- Mg at the Σ5 (210)[001] symmetric tilt grain boundary in bcc W, one solute atom per 0.90 nm²: r2SCAN (remark: not checked against measurements) energy change on moving the solute from a substitutional site in bulk W to the free-surface site where cleavage leaves it -1.57 eV